Q: What does r2SCAN give for LaAu2 in P6/mmm, #191 (without spin polarization)?
A: The calculated bandgap energy is 0.00 eV.

Task: estimate the a test of r2SCAN+U's magnetic order (no splitting calculated) result for Fe2VO5F in Cc, #9.
Answer: mean AM spin splitting at the HSE06 level 0.000 eV

Q: What does r2SCAN give for LaSnSb4 in P21/m?
A: The bulk elastic modulus is 44 GPa.

Task: estimate the r2SCAN+rVV10 result for Co2O2(SO4)·3H2O in C2/c.
Answer: volume per atom 8.2 Å³/atom